First-principles data

C2/m TiO(20-1) on R-3m NaRhO2(10-14)
functional: r²SCAN+rVV10
minimum interfacial distance: 1.84 angstrom
dipole potential step across the interface: -0.70 eV